Calculated properties

A complex of substitutional chlorine on the oxygen site and substitutional scandium on the zirconium site in baddeleyite (ZrO2) (charge +1, spin 1/2, on the O site with 3 Zr at a mean 2.09 Å, about C1 symmetry, nucleus: Zr with 7 O at 2.06 to 2.26 Å, 2.26 Å from the atom with the most spin) was studied in r2SCAN on HSE06 geometries (remark: this charge is never the stable one), where its quadrupolar coupling constant of ⁹¹Zr equals -27.4 MHz and its spin density integrated over the atom's Voronoi cell equals -0.008 electrons. Within DD-PBE0 on HSE06 geometries, a complex of substitutional silicon on the hafnium site and substitutional tungsten on the hafnium site in ordered Hf0.5Zr0.5O2 (#7) (polar orthorhombic phase, Hf and Zr in alternate (001) planes, charge 0, spin 1, about C1 symmetry, nucleus: Zr with 7 O at 2.06 to 2.26 Å, 3.35 Å from the atom with the most spin) (remark: not checked against measurements) is found to have a quadrupolar coupling constant of ⁹¹Zr of -18.9 MHz.